DFT results

DFT-r2SCAN run on Ti3NbN4 (Pm-3m), substitutional Fe on the Ti site, 1 in 12 finished: cell parameter a = 4.285 Å, ⟨d⟩ from the doped site to its 6 NNs = 2.168 Å, relative change in mean atomic volume = -0.052 %
DFT-PBEsol run on Y4MnRe5Ni2Si8 (I-42m) finished: formation energy per atom = -0.62 eV per atom
DFT-r2SCAN run on (10-10)-oriented TiPd7Cu4 surface (P-3m1), 3.7 Å film finished: avg. NN distance r_NN = 2.469 Å, film thickness measured between the outermost atomic centers = 2.426 Å, shortest nearest-neighbor distance = 2.405 Å
DFT-PBEsol run on ScTiGe4, (010) surface slab, about 9 Å thick (on the ordered crystal's own axes), with La for the outermost Sc finished: net magnetization = 0.01 μB per atom
DFT-r2SCAN run on Pd2Se3, two-dimensional (2D) nanosheet finished: cell parameter a = 5.942 Å, b-axis length = 6.054 Å, vertical height h between the lowest and highest atoms = 3.821 Å
DFT-HSE06 run on (100)-oriented Ta2Ge surface (Pnma), 13.6 Å film finished: DOS near E_F (about ±0.2 eV) = 0.353 states/eV per atom
DFT-PBEsol run on LiAuH2 (R-3m) finished: elastic modulus C44 = 21.77 GPa, ν_H = 0.279, longitudinal sound speed in the polycrystalline material = 2.917 km s⁻¹, speed of sound (shear waves, polycrystal) = 1.616 km s⁻¹, θ_D from elastic constants = 248.2 K
r2SCAN+rVV10 run on Rh4Ni (I4/mmm), neutral missing Ni atom, 25-atom cell finished: DOS near E_F (about ±0.4 eV) = 1.405 states/eV per atom
HSE06+D3(BJ) run on TaMo3SeS5Te2 (Cm) (remark: doubtful: it includes the strain energy of another functional's geometry) finished: alloy formation enthalpy from the Cm parent compounds TaMo3Se6Te2 and TaMo3S6Te2 = -7.700 meV atom⁻¹
DFT-HSE06 run on (11-20)-oriented MoRuGe surface (P-6m2), 6.3 Å film finished: DOS near E_F (about ±0.2 eV) = 0.511 states/eV per atom
DFT-HSE06 run on Ca3Bi2Sb (P-31m), neutral Sb self-interstitial, 36-atom cell finished: computed energy of the lowest unoccupied state relative to the highest occupied state = 0.000 eV
r2SCAN+SOC run on Mo3Si4 (I4/mmm), neutral antisite Mo on the Si sublattice (10-fold site), 35-atom cell, Mo-rich finished: energy of formation = 1.95 eV
HSE06+D3(BJ) run on tetradymite-type Bi2Te2Se (R-3m), Hf substituting for Bi, 1 in 14 (remark: doubtful: the k-mesh, or the interpolation on it, may be too coarse) finished: computed widest band gap in the vicinity of the Fermi level = 0.947 eV; vs measured: undoped Bi2Te2Se (R-3m): band gap 0.3 eV
SG4 run on (100)-oriented CaNbIr2Al surface (I-4m2), 4.1 Å film finished: work function = 3.67 eV
DFT-PBEsol run on Zr6AuSn2 (P31m), neutral antisite Au on the Sn sublattice, 27-atom cell, from the pure elements finished: energy of formation = 0.99 eV
DFT-r2SCAN run on InAl3As3Sb (Pm), neutral missing In atom, 32-atom cell finished: average outward relaxation of the first-neighbor shell around the defect = -0.269 Å, max. displacement of host atoms = 0.397 Å